Simulation summary

Formula  Space group  Case  Functional  Remark  Result
Ta2NbGeSi5  C2  -  LDA  -  computed electronic band gap 0.00 eV
PbHg4Se5  Imm2  -  PBEsol  without LO-TO splitting  highest-frequency Γ mode without LO–TO splitting 171 cm-1
Zn6S3Te2Se  C2, No. 5  -  LDA  -  me* 0.11 mₑ
ordered Sn0.75Ge0.25Te  P3m1, No. 156  -  HSE06  doubtful  computed electronic band gap 0.22 eV
PbSnSi2O8  Cmmm, No. 65  -  LDA  -  mean atomic volume 10.1 Å³ per atom
La4N2S3  C2/c, No. 15  -  r2SCAN  -  shortest N nearest-neighbour distance 2.347 Å; longest N bond length in the first coordination shell 2.394 Å
In3Cu3Pd2  P-62m, No. 189  -  HSE06  -  incompressibility 107 GPa
zinc silicon nitride  R-3m, No. 166  -  mBEEF  -  me* 0.43 mₑ
ordered In0.25Al0.75N  P3m1, No. 156  uniaxial [0001] strain of +3%, laterally clamped  r2SCAN  -  elastic strain energy 11.74 meV/atom; uniaxial normal stress (compression negative) 10.91 GPa
MoZrTi2N4  P-6m2, No. 187  -  rev-vdW-DF2  doubtful: it includes the strain energy of another functional's geometry  E_form -1.40 eV/atom
Mg3BAsO3  P63/mmc  -  PBEsol  -  mean atomic volume 13.5 Å³ per atom
SbGaO3  Pcca, No. 54  -  HSE06  -  maximum phonon frequency at Γ (simulation cell) 814.5 cm-1